Task: estimate the hybrid DFT (HSE06) result for AlIn2YN4 (No. 139).
Answer: calculated band-gap energy 1.03 eV

Task: estimate the PBE+D3(BJ) result for W2O3S3 (No. 35) ([010] axis strained uniaxially by -1%).
Answer: mean atomic volume 22.8 Å³/atom